DFT results

1. Ga2Ba3Si4 (C2/m): r2SCAN meta-GGA density of states within about 0.2 eV of the Fermi energy 0.407 states/eV per atom
2. GaCu2Pt9 (P4/mmm), neutral vacancy on the Pt sublattice (site 1 of 4), pure-element reservoirs, 48-atom supercell: MACE-MPA-0 (machine-learned potential) E_f 0.74 eV
3. V2Ir9Cu (P4/mmm), neutral V-on-Cu antisite, 48-atom cell, from the pure elements: r2SCAN meta-GGA E_f -2.62 eV
4. Fe6BGe2 (P-62m), Pb substituting for Ge, 1 in 6: N12 density of states within about 0.4 eV of the Fermi energy 0.805 states/eV per atom, spin polarization around the Fermi energy -53.18 %, total spin magnetic moment of the cell 37.33 μB, max. atomic spin moment ms 2.229 μB
5. Ti2Bi (I4/mmm), (100) surface, 10.2 Å film: DFT (PBEsol) density of states within about 0.2 eV of the Fermi energy 1.547 states/eV per atom
6. SC16 gallium arsenide, vanadium incorporated on the Ga sublattice, substituted fraction x = 1/16: HSE06 hybrid DFT calculated largest gap near EF 0.415 eV, calculated energy of the lowest unoccupied state relative to the highest occupied state 0.415 eV, total spin magnetic moment of the cell 2 μB, max. atomic spin moment ms 2.094 μB; vs experiment: undoped GaAs (F-43m): band gap 1.35 eV (direct)
7. RuV5Ge2 (P-4m2), Fe incorporated on the Ru sublattice, substituted fraction x = 1/4: OFR2 density of states within about 0.4 eV of the Fermi energy 0.628 states/eV per atom
8. Ti3Fe (Pm-3n): r2SCAN+rVV10 mean atomic volume 14.6 Å^3/atom
9. Ir4FeLa2Ge3 (P-4m2): r2SCAN meta-GGA (remark: not the ground state) density of states within about 0.4 eV of the Fermi energy 0.591 states/eV per atom, spin polarization around the Fermi energy -22.90 %, max. atomic spin moment ms 3.047 μB
10. Sb2S2Te (R-3m): rMS-RPBEl electron effective mass m* 0.16 m0
11. TlLi2AsI6(11-20) (R-3), film 10.8 angstroms in thickness: DFT-LDA EA 4.51 eV
12. Hf2CuIn (I4/mmm), (100) surface, 8.8 Å film: r2SCAN meta-GGA surface energy per unit area 1.74 J m-2
13. Ga4Al4PAs7 (R3), neutral Ga vacancy (site 1 of 2), 32-atom cell: r2SCAN meta-GGA average outward breathing displacement of the defect's nearest neighbours -0.139 Å, maximum atomic displacement in the host lattice 0.315 Å
14. Rh5W(10-10) (P-62m), film 8.1 angstroms in thickness: r2SCAN+D3(BJ)-ATM+SOC density of states within about 0.2 eV of the Fermi energy 1.382 states/eV per atom
15. TiRu3P2 (Pmc21): r2SCAN meta-GGA cell parameter a 3.750 Å, lattice constant b 6.813 Å, cell parameter along the c axis 6.288 Å
16. Sn2OFBr(110) (Cmme), film 10.3 angstroms in thickness: r2SCAN+D3(BJ)-ATM EA 3.06 eV
17. Cr6Ti7 (R-3m): PET-OMat-S (machine-learned potential) (remark: without LO-TO splitting) top zone-centre optical mode 357 cm-1
18. Cs3H2F (I4/mmm): r2SCAN meta-GGA cell parameter a 4.397 Å, cell parameter along the c axis 18.67 Å
19. BaIrPtO6 (P312), (11-20) surface, 7.9 Å film: DFT (PBEsol) surface energy per unit area 1.07 J m-2
20. CoI3 (R-3), isolated sheet, number of layers: 3: r2SCAN meta-GGA (remark: doubtful) electron effective mass m* 6.05 m0
21. ordered Hf0.5Zr0.5Mo2O8 (C2/m): r2SCANh calculated energy band gap 4.16 eV
22. AgInTeSe (I212121): PET-MAD-S 1.6+D3(BJ) (machine-learned potential) heat of formation -0.41 eV per atom
23. MgFe6P4 (P-6m2), O substituting for P (6-fold site), 1 in 12: MS2 (remark: doubtful: it includes the strain energy of another functional's geometry) substitution energy 0.07 eV
24. NbTaC (P3m1): DFT (PBEsol) density of states within about 0.4 eV of the Fermi energy 0.380 states/eV per atom, Hill-averaged shear modulus GH 127.1 GPa, Hill-averaged Young's modulus 326.7 GPa, C11 463.0 GPa, C12 157.9 GPa, C13 138.6 GPa
25. BiLa2Te(11-20) (R-3m), film 4.6 angstroms in thickness: r2SCAN meta-GGA density of states within about 0.2 eV of the Fermi energy 0.758 states/eV per atom
26. Mn2CuS4 (Fd-3m): r2SCAN meta-GGA density of states within about 0.4 eV of the Fermi energy 0.368 states/eV per atom, spin polarization around the Fermi energy 76.92 %, max. atomic spin moment ms 3.411 μB
27. BiCuCa(10-10) (P-62m), film 12.4 angstroms in thickness: r2SCAN meta-GGA ⟨dNN⟩ 2.833 Å, distance between the top and bottom atomic planes of the slab 11.53 Å, shortest interatomic distance 2.513 Å
28. NiPt2Y3 (P4/mmm): SG4 density of states within about 0.2 eV of the Fermi energy 0.571 states/eV per atom
29. celestine (SrSO4) (Pnma): HSEsol calculated energy band gap 7.86 eV
30. Sb2AsS2 (C2/m): rVV10 density of states within about 0.4 eV of the Fermi energy 0.041 states/eV per atom
31. FeV4Ge3(100) (I4/mcm), film 9.4 angstroms in thickness: DFT (PBEsol) magnetic moment 0.42 μB per atom
32. Pd2Sc2Ca(100) (P4/mbm), film 7.8 angstroms in thickness: r2SCAN meta-GGA surface energy per unit area 1.14 J m-2